Simulation summary

## amorphous HfO2 with 6.7 OH per nm², reaction O-H* + ZrCl4 → O-ZrCl3* + HCl at a full inhibitor layer of butanethiol (bound by BuSH + OH* → C4H9S* + H2O; 3.3 per nm²), less one molecule per cell,, 1.19 nm² cell, gas at 10 Pa
transition-state theory on HSE06-D3(BJ)//r²SCAN+rVV10 results
remark: not checked against measurements; an unconfirmed saddle; one patch of a glass that a learned potential made; the separated products may be too high; with estimated vibrations
log10 of the net turnover frequency in s⁻¹ at 150 °C, neglecting competing reactions: 0.3
log10 of the net turnover frequency in s⁻¹ at 250 °C, neglecting competing reactions: 2.9
log10 of the net turnover frequency in s⁻¹ at 350 °C, neglecting competing reactions: 4.0